{"formula": "monoclinic SrTiAs2O8", "sg": "C2/c", "xc": "SevenNet-0+D3(BJ) (machine-learned potential)", "isotropic shear modulus μ (Hill approximation) [GPa]": 37.59, "Hill Young's modulus E_H [GPa]": 93.52, "Voigt-Reuss-Hill Poisson ratio ν_VRH": 0.244, "speed of sound (longitudinal, polycrystalline) [km s⁻¹]": 5.209, "v_t (polycrystal) [km s⁻¹]": 3.031, "Debye temperature from elastic wave velocities [K]": 415.6}
{"formula": "monoclinic ZnBr3", "sg": "C2", "xc": "PET-OMat-S (machine-learned potential)", "isotropic shear modulus μ (Hill approximation) [GPa]": 3.03, "Hill Young's modulus E_H [GPa]": 7.09, "Voigt-Reuss-Hill Poisson ratio ν_VRH": 0.170, "speed of sound (longitudinal, polycrystalline) [km s⁻¹]": 1.514, "v_t (polycrystal) [km s⁻¹]": 0.954, "Debye temperature from elastic wave velocities [K]": 92.94}
{"formula": "orthorhombic Cd3Hg2Te5", "sg": "Imm2", "xc": "Stillinger-Weber (force field)", "isotropic shear modulus μ (Hill approximation) [GPa]": 17.57, "Hill Young's modulus E_H [GPa]": 46.32, "Voigt-Reuss-Hill Poisson ratio ν_VRH": 0.318, "speed of sound (longitudinal, polycrystalline) [km s⁻¹]": 3.125, "v_t (polycrystal) [km s⁻¹]": 1.613, "Debye temperature from elastic wave velocities [K]": 166.2}
{"formula": "monoclinic TaNb2Ni2Al7", "sg": "Cm", "xc": "MACE-MPA-0 (machine-learned potential)", "isotropic shear modulus μ (Hill approximation) [GPa]": 75.80, "Hill Young's modulus E_H [GPa]": 196.2, "Voigt-Reuss-Hill Poisson ratio ν_VRH": 0.294, "speed of sound (longitudinal, polycrystalline) [km s⁻¹]": 6.491, "v_t (polycrystal) [km s⁻¹]": 3.504, "Debye temperature from elastic wave velocities [K]": 471.3}
{"formula": "monoclinic SnPb5S2Se4", "sg": "C2/m", "xc": "PET-MAD-S 1.6 (machine-learned potential)", "isotropic shear modulus μ (Hill approximation) [GPa]": 24.13, "Hill Young's modulus E_H [GPa]": 62.44, "Voigt-Reuss-Hill Poisson ratio ν_VRH": 0.294, "speed of sound (longitudinal, polycrystalline) [km s⁻¹]": 3.317, "v_t (polycrystal) [km s⁻¹]": 1.792, "Debye temperature from elastic wave velocities [K]": 195.5}
{"formula": "rhombohedral CdPbCl6", "sg": "R-3", "xc": "SevenNet-0+D3(BJ) (machine-learned potential)", "isotropic shear modulus μ (Hill approximation) [GPa]": 12.38, "Hill Young's modulus E_H [GPa]": 32.16, "C11 [GPa]": 40.60, "C12 [GPa]": 16.23, "C13 [GPa]": 20.16, "C33 [GPa]": 46.84}
{"formula": "rhombohedral LaNi12B6", "sg": "R-3m", "xc": "SevenNet-0 (machine-learned potential)", "isotropic shear modulus μ (Hill approximation) [GPa]": 72.62, "Hill Young's modulus E_H [GPa]": 191.7, "C11 [GPa]": 274.2, "C12 [GPa]": 135.3, "C13 [GPa]": 126.2, "C33 [GPa]": 271.9}
{"formula": "tetragonal ZnAl2Te4", "sg": "P-42m", "xc": "PET-OMAD-S (machine-learned potential)", "isotropic shear modulus μ (Hill approximation) [GPa]": 20.51, "Hill Young's modulus E_H [GPa]": 51.71, "C11 [GPa]": 53.62, "C12 [GPa]": 31.32, "C13 [GPa]": 25.41, "C33 [GPa]": 52.74}
{"formula": "MgGa2GeN4", "sg": "Pmm2", "xc": "r2SCAN", "isotropic shear modulus μ (Hill approximation) [GPa]": 95.85, "Hill Young's modulus E_H [GPa]": 242.3, "Voigt-Reuss-Hill Poisson ratio ν_VRH": 0.264, "speed of sound (longitudinal, polycrystalline) [km s⁻¹]": 7.578, "v_t (polycrystal) [km s⁻¹]": 4.290}
{"formula": "tetragonal BaMgPF", "sg": "P4/nmm", "xc": "LDA", "isotropic shear modulus μ (Hill approximation) [GPa]": 36.01, "Hill Young's modulus E_H [GPa]": 90.13, "C11 [GPa]": 126.4, "C12 [GPa]": 25.62, "C13 [GPa]": 42.76}
{"formula": "tetragonal BeZnO2", "sg": "I-42d", "xc": "MACE-MPA-0 (machine-learned potential)", "isotropic shear modulus μ (Hill approximation) [GPa]": 76.98, "Hill Young's modulus E_H [GPa]": 198.1, "C11 [GPa]": 232.5, "C12 [GPa]": 126.7, "C13 [GPa]": 124.5, "C33 [GPa]": 186.3}
{"formula": "hexagonal Zr6SiP2", "sg": "P-62m", "xc": "PET-OMAD-S (machine-learned potential)", "isotropic shear modulus μ (Hill approximation) [GPa]": 65.38, "Hill Young's modulus E_H [GPa]": 167.6, "C11 [GPa]": 214.9, "C12 [GPa]": 91.30, "C13 [GPa]": 89.68, "C33 [GPa]": 183.9}
{"formula": "La2MnIr4As3", "sg": "P-4m2", "xc": "SevenNet-l3i5 (machine-learned potential)", "remark": "not the ground state", "isotropic shear modulus μ (Hill approximation) [GPa]": 35.35, "Hill Young's modulus E_H [GPa]": 97.20, "C11 [GPa]": 168.9, "C12 [GPa]": 103.3, "C13 [GPa]": 110.8, "C33 [GPa]": 177.5}
{"formula": "Co2Cu7", "sg": "P-31m", "xc": "SevenNet-l3i5 (machine-learned potential)", "isotropic shear modulus μ (Hill approximation) [GPa]": 51.56, "Hill Young's modulus E_H [GPa]": 142.0, "C11 [GPa]": 286.5, "C12 [GPa]": 167.0, "C13 [GPa]": 128.9, "C33 [GPa]": 309.2}
{"formula": "monoclinic Hf3Mo4N7", "sg": "C2/m", "xc": "MACE-MPA-0 (machine-learned potential)", "isotropic shear modulus μ (Hill approximation) [GPa]": 95.29, "Hill Young's modulus E_H [GPa]": 257.2, "Voigt-Reuss-Hill Poisson ratio ν_VRH": 0.349, "speed of sound (longitudinal, polycrystalline) [km s⁻¹]": 6.169, "v_t (polycrystal) [km s⁻¹]": 2.968, "Debye temperature from elastic wave velocities [K]": 444.6}
{"formula": "tetragonal Ru2CoNiAl4", "sg": "P4mm", "xc": "PET-OMat-S (machine-learned potential)", "isotropic shear modulus μ (Hill approximation) [GPa]": 95.56, "Hill Young's modulus E_H [GPa]": 242.7, "C11 [GPa]": 257.6, "C12 [GPa]": 135.5, "C13 [GPa]": 125.3, "C33 [GPa]": 297.2}
{"formula": "monoclinic MnAu3Cu", "sg": "C2/c", "xc": "SevenNet-0 (machine-learned potential)", "remark": "doubtful: it relaxed to a cell whose proportions differ from the given one's by over 8%", "isotropic shear modulus μ (Hill approximation) [GPa]": 12.53, "Hill Young's modulus E_H [GPa]": 36.16, "Voigt-Reuss-Hill Poisson ratio ν_VRH": 0.443, "speed of sound (longitudinal, polycrystalline) [km s⁻¹]": 2.906, "v_t (polycrystal) [km s⁻¹]": 0.931, "Debye temperature from elastic wave velocities [K]": 124.5}
{"formula": "rhombohedral In5As4Sb", "sg": "R-3m", "xc": "PET-OMAD-S (machine-learned potential)", "isotropic shear modulus μ (Hill approximation) [GPa]": 23.28, "Hill Young's modulus E_H [GPa]": 62.03, "C11 [GPa]": 94.67, "C12 [GPa]": 40.03, "C13 [GPa]": 51.72, "C33 [GPa]": 79.80}
{"formula": "monoclinic IrCoNi2Al4", "sg": "Cm", "xc": "PET-OMat-S (machine-learned potential)", "isotropic shear modulus μ (Hill approximation) [GPa]": 63.21, "Hill Young's modulus E_H [GPa]": 169.2, "highest zone-center phonon frequency of the computed cell [1/cm]": 381.8, "energy relative to the Pmm2 ordering [meV per atom]": 2.321, "Voigt-Reuss-Hill Poisson ratio ν_VRH": 0.338, "speed of sound (longitudinal, polycrystalline) [km s⁻¹]": 5.710}
{"formula": "rhombohedral CdHg2Zn2S5", "sg": "R3m", "xc": "PBEsol", "isotropic shear modulus μ (Hill approximation) [GPa]": 20.74, "Hill Young's modulus E_H [GPa]": 56.25, "C11 [GPa]": 88.74, "C12 [GPa]": 49.74, "C13 [GPa]": 48.03}
{"formula": "tetragonal RbAgC2", "sg": "P4/mmm", "xc": "r2SCAN", "isotropic shear modulus μ (Hill approximation) [GPa]": 13.69, "Hill Young's modulus E_H [GPa]": 35.56, "C11 [GPa]": 26.29, "C12 [GPa]": 14.79, "C13 [GPa]": 1.42}
{"formula": "BeMn4Se3Te2", "sg": "Imm2", "xc": "SevenNet-l3i5 (machine-learned potential)", "remark": "not the ground state", "isotropic shear modulus μ (Hill approximation) [GPa]": 9.60, "Hill Young's modulus E_H [GPa]": 27.11, "Voigt-Reuss-Hill Poisson ratio ν_VRH": 0.413, "speed of sound (longitudinal, polycrystalline) [km s⁻¹]": 3.790, "v_t (polycrystal) [km s⁻¹]": 1.460, "Debye temperature from elastic wave velocities [K]": 165.2}
{"formula": "monoclinic FeCo4Zn", "sg": "C2/m", "xc": "MACE-MPA-0 (machine-learned potential)", "isotropic shear modulus μ (Hill approximation) [GPa]": 65.11, "Hill Young's modulus E_H [GPa]": 172.2, "Voigt-Reuss-Hill Poisson ratio ν_VRH": 0.322, "speed of sound (longitudinal, polycrystalline) [km s⁻¹]": 5.404, "v_t (polycrystal) [km s⁻¹]": 2.768, "Debye temperature from elastic wave velocities [K]": 407.5}
{"formula": "monoclinic Na2PdO3", "sg": "C2/m", "xc": "PBEsol", "isotropic shear modulus μ (Hill approximation) [GPa]": 57.53, "Hill Young's modulus E_H [GPa]": 145.2, "Voigt-Reuss-Hill Poisson ratio ν_VRH": 0.262, "speed of sound (longitudinal, polycrystalline) [km s⁻¹]": 5.963, "v_t (polycrystal) [km s⁻¹]": 3.387}
{"formula": "Al7N3P3As", "sg": "Imm2", "xc": "PET-OMAD-S (machine-learned potential)", "isotropic shear modulus μ (Hill approximation) [GPa]": 50.74, "Hill Young's modulus E_H [GPa]": 132.6, "Voigt-Reuss-Hill Poisson ratio ν_VRH": 0.307, "empirically estimated Vickers hardness [GPa]": 7.662, "speed of sound (longitudinal, polycrystalline) [km s⁻¹]": 7.767, "v_t (polycrystal) [km s⁻¹]": 4.101}
{"formula": "rhombohedral CdSc2SnO6", "sg": "R3", "case": "at the lattice parameters of MgSc2SnO6", "xc": "r2SCAN", "isotropic shear modulus μ (Hill approximation) [GPa]": 71.32, "Hill Young's modulus E_H [GPa]": 194.0, "C11 [GPa]": 358.2, "C12 [GPa]": 222.4, "C13 [GPa]": 171.9}
{"formula": "Cd2HfZrN4", "sg": "P2/m", "xc": "r2SCAN", "isotropic shear modulus μ (Hill approximation) [GPa]": 71.81, "Hill Young's modulus E_H [GPa]": 191.4, "Voigt-Reuss-Hill Poisson ratio ν_VRH": 0.333, "speed of sound (longitudinal, polycrystalline) [km s⁻¹]": 5.660, "v_t (polycrystal) [km s⁻¹]": 2.833}
{"formula": "ScIrCoGe", "sg": "F-43m", "xc": "PET-OMat-S (machine-learned potential)", "isotropic shear modulus μ (Hill approximation) [GPa]": 48.12, "Hill Young's modulus E_H [GPa]": 131.6, "C11 [GPa]": 205.4, "C12 [GPa]": 145.8, "C44 [GPa]": 66.33, "Voigt-Reuss-Hill Poisson ratio ν_VRH": 0.368}
{"formula": "rhombohedral ZnInPTe", "sg": "R3m", "case": "at the lattice parameters of ZnInPSe", "xc": "MACE-MPA-0+D3(BJ) (machine-learned potential)", "isotropic shear modulus μ (Hill approximation) [GPa]": 16.48, "Hill Young's modulus E_H [GPa]": 46.72, "C11 [GPa]": 129.8, "C12 [GPa]": 86.45, "C13 [GPa]": 67.77, "C33 [GPa]": 146.8}
{"formula": "rhombohedral Ni2AgAl4", "sg": "R-3m", "xc": "MACE-MPA-0 (machine-learned potential)", "isotropic shear modulus μ (Hill approximation) [GPa]": 33.43, "Hill Young's modulus E_H [GPa]": 88.22, "C11 [GPa]": 118.0, "C12 [GPa]": 55.13, "C13 [GPa]": 56.21, "C33 [GPa]": 173.1}
{"formula": "orthorhombic Cu2PbTe3", "sg": "Imm2", "case": "under an applied pressure of 2 GPa", "xc": "PET-OMat-S (machine-learned potential)", "isotropic shear modulus μ (Hill approximation) [GPa]": 10.31, "Hill Young's modulus E_H [GPa]": 29.05, "Voigt-Reuss-Hill Poisson ratio ν_VRH": 0.409, "speed of sound (longitudinal, polycrystalline) [km s⁻¹]": 3.128, "v_t (polycrystal) [km s⁻¹]": 1.230, "Debye temperature from elastic wave velocities [K]": 134.9}
{"formula": "cubic FeRu2Ga", "sg": "Fm-3m", "case": "under an applied pressure of 6 GPa", "xc": "SevenNet-0 (machine-learned potential)", "isotropic shear modulus μ (Hill approximation) [GPa]": 16.76, "Hill Young's modulus E_H [GPa]": 49.09, "C11 [GPa]": 233.1, "C12 [GPa]": 227.9, "C44 [GPa]": 44.24, "Voigt-Reuss-Hill Poisson ratio ν_VRH": 0.464}